With r²SCAN, we obtain for Pb5Se4Te [R-3m] (at 6 GPa) a lattice constant a of 4.279 Å, a lattice constant c of 52.30 Å, a density of 8.890 g/cm³, a mean distance to the nearest neighbour of 3.009 Å, a shortest distance from Pb to its first shell of neighbours of 2.992 Å and a longest distance from Pb to its first shell of neighbours of 3.133 Å.